* Li2Be2O3 (lithium beryllium oxide) (C2/c): r²SCAN r²SCAN bandgap excluding SOC 7.46 eV
* intermetallic Sr3Ag2Sn4 (C2/m): r²SCAN interband imaginary permittivity ε″ at 0.5 eV 23, interband imaginary permittivity ε″ at 0.75 eV 23, interband imaginary permittivity ε″ at 1 eV 14, interband imaginary permittivity ε″ at 1.25 eV 16, interband imaginary permittivity ε″ at 1.5 eV 14, interband imaginary permittivity ε″ at 2 eV 12